First-principles data

* TiZrPb₂O₆ (space group P4/mmm, tetragonal): HSE calculated band gap 2.91 eV
* Nb₃TaO₈ (space group Cmmm, orthorhombic), biaxially strained by -1% in the (001) plane: GGA-PBE density of states within about 0.4 eV of the Fermi level 0.488 states/eV per atom, mean in-plane stress, positive in tension -3.106 GPa
* Mo₂Se₃Te (space group P-3m1, trigonal): optB88-vdW (remark: doubtful: it includes the strain energy of another functional's geometry) energy relative to the P3m1 order with 6% unlike pairs 1.100 meV/atom
* rock salt PbTe, [001] axis strained uniaxially by +2%: GLLB-SC calculated band gap 1.60 eV [experiment: unstrained PbTe (Fm-3m): band gap 0.32 eV (298 K)]
* In2PAs (space group R3m), +1.2% biaxial strain in the (0001) plane: PBE+D3(BJ) (remark: doubtful: so small a gap may close between the k-points) calculated band gap 0.02 eV
* AlCuRu (space group F-43m, cubic): PET-OMat-S (machine-learned potential) bulk modulus 149 GPa
* SiWO5 (space group Pm), +1.5% biaxial strain in the (001) plane, other dimensions held: GGA-PBEsol (remark: doubtful) mean electron effective mass 1.67 electron masses
* MgFeO3 (space group R-3), -1% uniaxial strain along [0001]: LDA calculated band gap 0.00 eV
* AlRu (space group P-6m2, hexagonal): GGA-PBE lowest optical phonon at the zone centre (negative if imaginary) 226.4 cm⁻¹
* SnSi3O8 (space group C2), at 5 GPa: GGA-PBE calculated band gap 3.32 eV
* Hf4AuAgAl6 (space group C2/m), -1% biaxial strain in the (001) plane: GGA-PBEsol calculated band gap 0.00 eV
* MnFePtCo5 (space group Pmmm), -2% uniaxial strain along [010]: SCAN net magnetic moment 2.00 μB per atom
* BaInP (space group I41md), at 1.5 GPa: PET-OMAD-S (machine-learned potential) volume 27.8 Å³ per atom
* ZrCo₆SiGe₅ (space group P-6m2, hexagonal), [1-100] axis strained uniaxially by +0.5%: PET-OMat-S (machine-learned potential) energy relative to the unstrained cell 0.226 meV/atom, uniaxial stress, positive in tension 1.167 GPa
* Bi₂SeTe₂, two-dimensional crystal: BLYP electron affinity 4.52 eV
* Al₂GaN₃ (space group P-3m1, trigonal), biaxially strained by +2.4% in the (0001) plane: SevenNet-l3i5 (machine-learned potential) energy relative to the unstrained cell 19.07 meV/atom, mean in-plane stress, positive in tension 13.69 GPa